Relaxed structures from a DFT study of Cd on Al's site at the Sb core of the 30° Shockley partial in AlSb (F-43m)

They can include metastable forms and reference structures, such as a clean host or a free molecule. Learned potentials proposed many of the starting structures, and made any amorphous part.

The defect in the dipole's cell (Al287CdSb288, charge -2, net moment 1 μB), relaxed in r2SCAN:
576
Lattice="23.3494 -21.4254 1.0394 22.1577 21.4254 -0.9375 0 0 17.4789" pbc="T T T"
Sb 13.609 10.25 -0.407
Al 16.151 11.13 -0.267
Al 31.296 11.143 -0.321
Sb 18.723 6.674 -0.222
Sb 26.309 6.67 -0.179
Al 21.25 7.557 -0.18
Al 28.823 7.557 -0.235
Sb 21.227 10.234 -0.191
Sb 28.791 10.227 -0.236
Al 23.752 11.121 -0.182
Sb 16.181 13.813 -0.235
Al 18.72 14.697 -0.154
Al 26.274 14.689 -0.168
Al 26.381 3.998 -0.121
Sb 23.754 13.797 -0.139
Sb 18.786 17.374 -0.058
Sb 26.298 17.363 -0.08
Al 16.549 0.426 0.049
Al 21.324 18.281 -0.027
Al 29.268 -3.115 0.249
Sb 14.133 -0.548 0.153
Al 14.164 -3.184 0.322
Sb 34.464 -3.905 0.414
Al 11.691 -6.861 0.511
Al 34.444 -6.61 0.52
Sb 11.72 -4.24 0.528
Sb 9.139 -7.632 0.655
Al 6.648 -3.151 0.794
Al 37.025 -3.063 0.911
Sb 6.654 -0.464 1.012
Al 4.219 0.484 1.082
Sb 44.873 -0.463 1.18
Al 42.382 0.447 1.24
Sb 4.604 3.143 1.329
Sb 37.192 -0.404 1.37
Al 7.185 3.999 1.401
Sb 7.237 6.687 1.499
Al 37.578 4.08 1.62
Sb 37.621 6.74 1.662
Al 9.787 7.56 1.693
Sb 12.431 3.048 1.782
Sb 35.07 3.261 1.812
Al 32.586 7.621 1.809
Sb 32.57 10.278 1.839
Al 12.343 11.174 1.753
Al 14.954 3.983 1.924
Sb 14.904 6.67 1.851
Sb 30.093 6.68 1.941
Al 17.438 7.559 1.949
Sb 17.426 10.241 1.93
Al 30.156 4.005 2.005
Sb 22.525 6.671 2.012
Al 25.045 7.558 2.006
Sb 25.014 10.23 1.999
Al 19.959 11.125 1.991
Al 27.532 11.118 1.958
Sb 19.976 13.803 2.034
Sb 27.525 13.786 1.998
Sb 10.421 -0.687 2.06
Sb 32.741 -0.449 2.118
Sb 20.073 3.112 2.051
Sb 27.651 3.109 2.067
Al 22.591 3.997 2.072
Al 22.504 14.696 2.056
Al 25.079 18.281 2.131
Sb 25.305 -0.458 2.214
Al 12.833 0.41 2.219
Al 20.265 0.442 2.234
Al 27.812 0.437 2.178
Sb 22.554 17.372 2.151
Sb 17.778 -0.456 2.268
Sb 20.395 -18.298 2.4
Al 22.916 -17.391 2.364
Sb 22.991 -14.715 2.444
Al 22.992 -6.688 2.446
Sb 22.931 -4.016 2.37
Al 17.885 -3.128 2.398
Al 25.45 -3.128 2.376
Al 17.974 -13.806 2.508
Al 25.521 -13.824 2.454
Sb 17.98 -11.138 2.534
Sb 25.547 -11.146 2.482
Al 28.081 -10.26 2.53
Al 20.496 -10.249 2.484
Sb 20.473 -7.577 2.463
Sb 28.073 -7.581 2.497
Sb 15.401 -4.071 2.505
Sb 30.564 -4.007 2.477
Al 33.09 -3.073 2.53
Al 15.437 -6.73 2.555
Al 30.605 -6.684 2.577
Al 10.415 -3.297 2.649
Al 35.054 0.722 2.62
Sb 33.161 -11.167 2.685
Al 12.943 -10.3 2.676
Sb 12.935 -7.649 2.708
Sb 35.714 -7.552 2.737
Al 7.881 -6.752 2.857
Sb 7.89 -4.093 2.929
Al 38.264 -6.7 2.979
Sb 38.322 -4.02 3.072
Al 8.155 0.432 3.066
Al 40.885 -3.144 3.176
Sb 3.035 -0.462 3.261
Al 0.557 0.459 3.315
Sb 41.142 -0.474 3.409
Al 38.648 0.399 3.51
Sb 8.501 3.073 3.574
Sb 38.799 3.1 3.755
Al 11.09 3.901 3.909
Sb 11.072 6.613 3.896
Al 36.368 7.613 3.868
Al 33.867 4.183 4.008
Sb 33.828 6.82 4.001
Al 13.606 7.546 4.013
Sb 13.61 10.247 3.963
Al 31.312 11.146 4.045
Sb 18.722 6.673 4.149
Al 28.832 7.572 4.131
Sb 28.799 10.242 4.133
Al 16.149 11.133 4.104
Sb 16.172 13.819 4.139
Sb 16.257 3.105 4.154
Sb 31.425 3.11 4.177
Al 18.785 3.994 4.218
Al 26.382 4 4.245
Sb 26.318 6.674 4.189
Al 21.25 7.558 4.19
Sb 21.231 10.236 4.177
Al 23.756 11.127 4.187
Sb 23.768 13.804 4.228
Al 18.713 14.698 4.222
Al 26.292 14.701 4.2
Al 31.521 0.415 4.328
Sb 23.873 3.109 4.267
Sb 18.771 17.375 4.325
Sb 26.342 17.378 4.282
Sb 21.549 -0.455 4.415
Sb 29.022 -0.457 4.407
Al 16.444 0.435 4.407
Al 24.046 0.439 4.394
Al 21.309 18.28 4.351
Sb 24.158 -18.289 4.544
Al 21.663 -3.126 4.548
Sb 13.94 -0.48 4.495
Al 19.143 -17.401 4.602
Al 26.7 -17.388 4.561
Sb 26.779 -14.709 4.644
Al 21.733 -13.824 4.637
Sb 24.261 -7.581 4.64
Sb 19.157 -4.022 4.583
Sb 26.732 -4.022 4.584
Al 29.255 -3.118 4.626
Sb 19.215 -14.723 4.676
Al 29.324 -13.83 4.713
Sb 21.752 -11.147 4.666
Sb 29.359 -11.143 4.728
Al 16.725 -10.263 4.736
Al 24.276 -10.257 4.663
Sb 16.707 -7.6 4.728
Al 19.212 -6.692 4.652
Al 26.788 -6.696 4.668
Al 14.111 -3.15 4.659
Sb 14.216 -11.16 4.838
Al 31.898 -10.247 4.846
Sb 31.914 -7.551 4.788
Sb 34.481 -3.904 4.779
Al 11.65 -6.718 4.878
Al 34.45 -6.61 4.887
Sb 11.617 -4.045 4.893
Sb 9.14 -7.616 5.025
Al 6.712 -3.147 5.159
Al 35.112 0.721 5.235
Al 37.064 -3.098 5.261
Sb 6.922 -0.465 5.285
Al 4.414 0.453 5.389
Sb 44.808 -0.463 5.583
Sb 37.423 -0.472 5.721
Al 42.315 0.448 5.651
Sb 4.635 3.127 5.686
Al 7.206 3.987 5.759
Sb 7.249 6.677 5.854
Al 37.603 4.083 5.96
Sb 37.629 6.742 6.031
Sb 35.113 3.236 6.136
Al 9.8 7.539 6.052
Al 12.342 11.171 6.122
Sb 12.411 3.056 6.176
Sb 14.902 6.665 6.227
Al 32.58 7.637 6.213
Sb 32.568 10.293 6.224
Al 14.947 3.977 6.309
Al 30.146 4.013 6.342
Sb 30.089 6.688 6.311
Al 17.437 7.557 6.32
Sb 17.428 10.239 6.297
Al 27.534 11.12 6.329
Sb 20.079 3.113 6.424
Sb 27.644 3.112 6.437
Al 22.597 3.998 6.443
Sb 22.528 6.672 6.381
Al 25.048 7.559 6.373
Sb 25.015 10.232 6.368
Al 19.962 11.124 6.36
Sb 19.984 13.802 6.399
Sb 27.526 13.789 6.372
Al 22.513 14.699 6.421
Sb 32.958 -0.389 6.472
Sb 22.574 17.375 6.51
Al 25.102 18.288 6.487
Sb 17.762 -0.455 6.585
Sb 25.283 -0.461 6.605
Al 20.257 0.442 6.569
Al 27.776 0.439 6.579
Al 22.906 -17.391 6.74
Sb 22.931 -4.019 6.748
Al 12.658 0.413 6.657
Sb 20.38 -18.298 6.775
Sb 22.986 -14.714 6.816
Al 25.516 -13.817 6.827
Sb 20.474 -7.579 6.84
Al 22.992 -6.691 6.82
Sb 15.378 -4.037 6.841
Sb 30.588 -3.982 6.84
Al 17.875 -3.126 6.752
Al 25.447 -3.131 6.751
Al 17.982 -13.809 6.877
Sb 17.985 -11.143 6.91
Sb 25.548 -11.139 6.852
Al 28.082 -10.252 6.901
Al 20.498 -10.25 6.858
Sb 28.082 -7.571 6.867
Al 15.428 -6.706 6.905
Al 30.615 -6.664 6.943
Al 33.12 -3.038 6.887
Sb 33.166 -11.183 7.048
Al 12.939 -10.282 7.024
Sb 12.927 -7.626 7.029
Sb 35.71 -7.554 7.109
Al 7.88 -6.742 7.234
Al 10.397 -3.233 7.155
Sb 7.886 -4.086 7.328
Al 38.257 -6.697 7.36
Sb 38.304 -4.015 7.469
Al 40.864 -3.135 7.558
Sb 10.43 -0.64 7.578
Sb 3.122 -0.453 7.558
Al 0.628 0.455 7.635
Al 8.062 0.452 7.566
Sb 41.048 -0.458 7.83
Al 38.546 0.475 7.969
Sb 8.473 3.097 7.963
Sb 38.783 3.149 8.14
Al 36.364 7.619 8.233
Al 11.072 3.902 8.306
Sb 11.066 6.615 8.272
Sb 13.611 10.248 8.331
Al 33.865 4.062 8.351
Sb 33.853 6.732 8.359
Al 13.602 7.548 8.387
Al 31.298 11.159 8.418
Sb 16.269 3.106 8.528
Sb 31.389 3.138 8.535
Sb 18.727 6.68 8.52
Al 28.825 7.564 8.504
Sb 21.232 10.239 8.548
Sb 28.795 10.235 8.504
Al 16.152 11.129 8.472
Sb 16.183 13.812 8.504
Al 31.606 0.476 8.616
Sb 23.871 3.108 8.642
Al 18.789 4.003 8.589
Al 26.382 4.001 8.618
Sb 26.311 6.674 8.56
Al 21.255 7.562 8.559
Al 23.757 11.129 8.557
Sb 23.764 13.804 8.599
Al 18.723 14.697 8.585
Al 26.285 14.703 8.57
Sb 29.1 -0.447 8.744
Sb 18.791 17.374 8.68
Sb 26.325 17.378 8.657
Al 21.332 18.281 8.711
Sb 14.06 -0.471 8.795
Sb 21.507 -0.454 8.781
Al 16.529 0.437 8.769
Al 24.01 0.435 8.77
Sb 24.174 -18.291 8.903
Al 26.716 -17.393 8.916
Sb 19.136 -4.017 8.949
Al 21.646 -3.125 8.916
Al 19.144 -17.396 8.981
Sb 26.786 -14.714 9.003
Al 21.734 -13.822 9.011
Sb 21.757 -11.146 9.038
Al 24.281 -10.254 9.036
Sb 24.268 -7.578 9.011
Al 19.198 -6.689 9.02
Al 26.795 -6.69 9.037
Sb 26.743 -4.014 8.953
Al 14.118 -3.145 9.027
Al 29.269 -3.113 8.99
Sb 19.215 -14.719 9.051
Al 29.332 -13.839 9.072
Sb 29.361 -11.15 9.092
Al 16.713 -10.259 9.099
Sb 16.688 -7.592 9.086
Sb 14.194 -11.14 9.206
Al 31.897 -10.247 9.203
Sb 31.91 -7.552 9.152
Sb 34.463 -3.905 9.153
Al 11.687 -6.808 9.255
Al 34.443 -6.61 9.257
Sb 11.678 -4.18 9.269
Sb 9.144 -7.614 9.396
Al 6.679 -3.121 9.539
Al 37.024 -3.064 9.65
Sb 6.769 -0.436 9.736
Al 4.303 0.468 9.797
Sb 44.89 -0.463 9.918
Al 42.395 0.446 9.979
Sb 37.189 -0.404 10.11
Sb 4.614 3.137 10.063
Al 7.189 3.999 10.143
Sb 7.241 6.688 10.231
Al 37.577 4.081 10.359
Sb 37.621 6.741 10.4
Al 9.789 7.568 10.412
Sb 12.426 3.057 10.548
Al 32.586 7.627 10.548
Al 12.344 11.177 10.49
Sb 35.07 3.261 10.551
Sb 14.906 6.674 10.595
Sb 32.57 10.285 10.577
Al 14.949 3.987 10.678
Al 30.156 4.008 10.744
Sb 30.094 6.683 10.68
Al 17.439 7.562 10.691
Al 25.046 7.56 10.746
Sb 17.429 10.244 10.67
Sb 25.015 10.233 10.738
Al 19.961 11.129 10.73
Al 27.533 11.123 10.698
Sb 27.528 13.792 10.738
Sb 20.074 3.114 10.797
Sb 27.651 3.111 10.807
Al 22.592 3.998 10.814
Sb 22.526 6.673 10.752
Sb 19.98 13.807 10.772
Al 22.509 14.7 10.793
Sb 10.379 -0.645 10.888
Sb 32.74 -0.45 10.858
Al 27.812 0.438 10.918
Sb 22.566 17.376 10.888
Al 25.094 18.286 10.866
Sb 17.755 -0.451 10.99
Sb 25.304 -0.457 10.955
Al 12.78 0.403 10.958
Al 20.247 0.442 10.957
Sb 20.4 -18.299 11.139
Al 22.922 -17.394 11.103
Sb 22.93 -4.015 11.11
Al 17.867 -3.123 11.13
Al 25.449 -3.128 11.116
Sb 22.995 -14.717 11.183
Al 17.974 -13.805 11.248
Al 25.525 -13.826 11.194
Sb 25.549 -11.147 11.221
Al 20.496 -10.247 11.224
Sb 20.473 -7.576 11.203
Sb 28.074 -7.583 11.237
Al 22.991 -6.687 11.186
Sb 15.374 -4.045 11.213
Sb 30.564 -4.008 11.216
Sb 17.98 -11.137 11.274
Al 28.083 -10.262 11.268
Al 15.424 -6.708 11.276
Al 30.606 -6.685 11.316
Al 33.09 -3.074 11.269
Sb 33.162 -11.161 11.411
Al 12.936 -10.271 11.418
Al 10.404 -3.215 11.429
Al 35.053 0.723 11.36
Sb 12.919 -7.613 11.456
Sb 35.716 -7.55 11.474
Al 7.881 -6.737 11.6
Al 38.266 -6.698 11.717
Sb 7.896 -4.082 11.678
Sb 38.324 -4.019 11.81
Al 40.888 -3.143 11.913
Al 8.2 0.441 11.891
Sb 3.085 -0.456 11.984
Al 0.594 0.455 12.044
Sb 41.145 -0.474 12.144
Al 38.65 0.4 12.246
Sb 8.494 3.099 12.324
Sb 38.801 3.1 12.493
Sb 11.063 6.658 12.618
Al 36.367 7.617 12.603
Al 11.072 3.96 12.652
Al 33.867 4.184 12.747
Sb 33.828 6.822 12.739
Sb 13.613 10.258 12.7
Al 13.606 7.56 12.754
Al 16.151 11.14 12.843
Al 31.312 11.149 12.784
Sb 16.248 3.102 12.902
Sb 31.424 3.11 12.915
Sb 18.722 6.675 12.891
Sb 26.318 6.673 12.928
Al 21.249 7.559 12.929
Al 28.831 7.572 12.87
Sb 21.23 10.236 12.917
Sb 28.799 10.242 12.871
Al 23.755 11.127 12.926
Sb 16.175 13.825 12.877
Al 26.289 14.701 12.939
Sb 23.871 3.108 13.008
Al 18.772 3.995 12.961
Al 26.381 3.999 12.985
Sb 23.766 13.804 12.967
Al 18.716 14.701 12.96
Sb 26.337 17.378 13.026
Sb 21.533 -0.453 13.146
Sb 29.021 -0.458 13.147
Al 16.425 0.424 13.139
Al 24.034 0.437 13.129
Al 31.52 0.414 13.067
Sb 18.774 17.378 13.062
Al 21.312 18.282 13.085
Sb 13.952 -0.486 13.18
Sb 24.166 -18.291 13.281
Al 19.145 -17.401 13.34
Al 26.708 -17.391 13.295
Sb 19.146 -4.017 13.315
Sb 26.731 -4.023 13.323
Al 21.653 -3.124 13.283
Sb 19.216 -14.722 13.415
Sb 26.785 -14.712 13.381
Al 21.735 -13.824 13.375
Al 29.329 -13.831 13.448
Sb 21.753 -11.147 13.405
Al 24.278 -10.257 13.402
Sb 24.261 -7.581 13.379
Al 19.206 -6.687 13.388
Al 26.789 -6.697 13.407
Al 14.105 -3.124 13.384
Al 29.255 -3.12 13.366
Sb 29.361 -11.144 13.466
Al 16.721 -10.25 13.469
Sb 16.697 -7.585 13.453
Sb 31.916 -7.553 13.525
Sb 34.482 -3.904 13.518
Sb 14.215 -11.156 13.569
Al 31.901 -10.249 13.58
Al 11.64 -6.677 13.64
Al 34.451 -6.61 13.625
Sb 11.599 -3.997 13.676
Sb 9.14 -7.614 13.764
Al 6.707 -3.15 13.904
Al 37.065 -3.097 13.999
Al 35.112 0.722 13.974
Sb 6.909 -0.468 14.068
Al 4.409 0.454 14.154
Sb 44.819 -0.461 14.307
Al 42.322 0.448 14.382
Sb 4.631 3.13 14.429
Sb 37.424 -0.471 14.458
Al 7.197 3.999 14.501
Sb 7.248 6.686 14.598
Al 37.604 4.082 14.696
Sb 37.63 6.741 14.764
Al 9.799 7.552 14.791
Sb 12.367 3.149 14.879
Sb 35.114 3.237 14.875
Al 12.343 11.176 14.862
Al 14.906 3.992 15.035
Sb 14.907 6.681 14.965
Sb 30.088 6.686 15.049
Al 32.58 7.634 14.951
Sb 17.43 10.247 15.037
Sb 32.568 10.288 14.961
Al 30.146 4.011 15.081
Sb 22.524 6.668 15.12
Al 17.438 7.567 15.06
Al 25.043 7.553 15.112
Sb 25.008 10.224 15.107
Al 19.963 11.128 15.099
Al 27.527 11.108 15.068
Sb 19.983 13.804 15.139
Sb 27.511 13.773 15.113
Sb 32.958 -0.389 15.211
Sb 20.074 3.11 15.162
Sb 27.643 3.11 15.176
Al 22.591 3.994 15.183
Al 22.51 14.699 15.16
Al 25.09 18.287 15.228
Sb 17.756 -0.456 15.323
Sb 25.275 -0.462 15.341
Al 20.249 0.438 15.309
Al 27.771 0.437 15.317
Sb 22.565 17.375 15.25
Sb 20.383 -18.298 15.513
Al 22.909 -17.392 15.475
Sb 22.925 -4.017 15.483
Al 17.87 -3.125 15.491
Al 25.443 -3.131 15.488
Cd 12.635 0.429 15.465
Sb 22.989 -14.714 15.554
Al 17.981 -13.804 15.613
Al 25.519 -13.818 15.564
Sb 17.982 -11.136 15.644
Sb 25.55 -11.14 15.59
Al 28.085 -10.254 15.64
Al 20.497 -10.247 15.594
Sb 20.471 -7.576 15.575
Sb 28.083 -7.572 15.606
Al 15.43 -6.7 15.641
Al 22.989 -6.689 15.557
Sb 15.374 -4.035 15.569
Sb 30.589 -3.985 15.58
Al 33.121 -3.039 15.627
Al 30.617 -6.668 15.683
Sb 33.165 -11.173 15.789
Al 12.94 -10.291 15.758
Sb 12.933 -7.638 15.759
Sb 35.711 -7.55 15.849
Al 7.865 -6.773 15.972
Al 10.357 -3.262 15.975
Al 38.258 -6.695 16.099
Sb 7.856 -4.124 16.073
Sb 38.304 -4.013 16.208
Al 40.865 -3.134 16.295
Sb 3.093 -0.453 16.305
Al 7.959 0.448 16.378
Al 0.606 0.457 16.376
Sb 10.303 -0.681 16.639
Sb 41.05 -0.457 16.563
Al 38.547 0.476 16.705
Sb 8.455 3.093 16.704
Sb 38.782 3.15 16.878
Al 11.059 3.93 17.015
Sb 11.053 6.637 17.024
Al 36.366 7.611 16.97
Al 33.865 4.06 17.09
Sb 33.853 6.729 17.097
Al 13.597 7.551 17.122
Sb 16.251 3.093 17.249
Sb 31.389 3.136 17.274
Al 18.771 3.995 17.323
Al 31.604 0.474 17.354
Sb 23.869 3.105 17.38
Sb 21.504 -0.454 17.523
Sb 29.098 -0.448 17.481
Al 24.007 0.433 17.509
Sb 24.168 -18.29 17.645
Al 19.143 -17.394 17.718
Al 26.71 -17.39 17.655
Sb 26.785 -14.711 17.744
Al 21.733 -13.821 17.747
Sb 24.266 -7.578 17.748
Sb 19.137 -4.018 17.686
Sb 26.741 -4.014 17.69
Al 21.646 -3.125 17.655
Sb 19.214 -14.716 17.787
Al 29.331 -13.836 17.816
Sb 21.756 -11.145 17.775
Sb 29.361 -11.148 17.836
Al 16.713 -10.257 17.838
Al 24.28 -10.254 17.773
Sb 16.688 -7.589 17.824
Al 19.199 -6.689 17.759
Al 26.794 -6.69 17.775
Sb 14.199 -11.151 17.939
Al 31.899 -10.25 17.95
Sb 31.91 -7.554 17.896
